[r2SCAN ΔSCF on r2SCAN+rVV10 geometries] hydroxylated (0001) slab of wurtzite ZnO (bridging OH: 5.6 nm⁻²), surface Zn atom (bonded to 3 O, and to O of the adsorbate; 1.2 Å below the adsorbate-free surface's top heavy atom) beside the adsorbed product of the step O-H* + AlMe2(OiPr) → O-AlMe(OiPr)* + CH4, coverage = 0.92/nm2 (remark: its lab check passed, but had no case like this; the slab has an unscreened polarization field; the slab's own field lowers the top's lines by roughly 0.2 eV against the substrate's; the product may have lower forms): ΔBE(Zn 2p3/2) vs. the substrate peak = 0.45 eV, Zn 2p3/2 CLS in the initial-state approximation, relative to the substrate peak = 0.27 eV